Simulation summary

DFT-r2SCAN gives P_Ge (next to 1 Ge and 3 Si) in SnGeSi4 (space group No. 156) (substitution level 1/6) a lattice parameter along the a axis of 3.997 Å, a lattice parameter c of 19.64 Å, an average distance from the dopant site to its 4 nearest neighbors of 2.379 Å and a change in cell volume per atom of -0.605 %.
DFT-r2SCAN predicts that WV8 (space group No. 139) has a lattice parameter along the a axis of 9.011 Å, a lattice parameter c of 3.003 Å, a D_calc of 8.053 g cm⁻³, a mean nearest-neighbour distance of 2.564 Å and a closest atom–atom distance of 2.553 Å.
DFT-r2SCAN gives Mg_Ta in tantalum(V) oxide (Ta2O5) (space group No. 65) (substitution level 1/8) a lattice parameter along the a axis of 3.849 Å, a length of lattice vector b of 12.99 Å, a lattice parameter c of 3.901 Å, an average distance from the dopant site to its 6 nearest neighbors of 2.053 Å and a change in cell volume per atom of 1.042 %.
DFT-r2SCAN predicts that Li substituting for Ni (next to 4 Cu, 1 Sb and 3 Sn) in Ni6Cu3Sn2Sb (space group P-3m1) (1 in 24) has a lattice parameter along the a axis of 4.192 Å, a lattice parameter c of 10.26 Å, an average distance from the dopant site to its 8 nearest neighbors of 2.595 Å and a change in cell volume per atom of 0.370 %.